Simulation summary

1. wurtzite AlN (P63mc), Zr on Al's site next to a vacancy of Al, charge -1, spin 1/2, about C1 symmetry, nucleus: Al with 4 N at 1.88 to 1.90 Å, 4.6 Å from the atom with the most spin: HSE06 (remark: the isotropic part lacks core polarization) isotropic ²⁷Al hyperfine coupling a 5.40 MHz, axial ²⁷Al hyperfine coupling b (A∥ = a + 2b) 1.11 MHz
2. α-alumina, defect pair of carbon substituting for oxygen and carbon substituting for oxygen, charge +1, spin 1/2, about C1 symmetry, nucleus: Al with 5 O at 1.83 to 2.06 Å and 1 C at 2.09 Å, 2.09 Å from the atom with the most spin: PBEsol on HSE06 geometries (remark: the isotropic part lacks core polarization) isotropic ²⁷Al hyperfine coupling a 141 MHz, axial ²⁷Al hyperfine coupling b (A∥ = a + 2b) 10.5 MHz